DFT results

Compound	Space group	Functional	Result
Sc3LuN4	R-3m	r²SCAN	average volume per atom 11.8 Å³/atom
sinhalite (AlMgBO4)	-	r²SCAN	ion-clamped dielectric constant (r²SCAN) 2.82
CsBaRh4Ge4	P4/nmm	r²SCAN	mass per unit volume 6.94 g/cm^3; energy above the convex hull of competing phases 7 meV/atom; cohesive energy of the solid 4.65 eV per atom; DOS at E_F 0.26 per eV per atom
Si: silicon with 1 B and 3 N added, and 3 Si removed, structure 2f87d0	-	PBEsol	relative energy (starting structure = 0) -0.71 eV